Calculated properties

Compound  Symmetry  Theory  Result
Li2BaZrF8  I-4  r²SCAN  electron density-of-states effective mass 23 m₀; effective density of states in the conduction band at 300 K 2.8e+21 per cm³; gap to the next-higher conduction band 1.05 eV; effective hole mass 8.0 m₀; m_dh* 11 m₀; VB effective density of states at 300 K 9.2e+20 per cm³
TlNiPdF5  Imma  r2SCAN+U  electron density-of-states effective mass 2.8 m₀; effective density of states in the conduction band at 300 K 1.2e+20 per cm³; separation between the lowest conduction band and the next one of the same spin 0.30 eV; effective hole mass 1.2 m₀; m_dh* 3.5 m₀; VB effective density of states at 300 K 1.6e+20 per cm³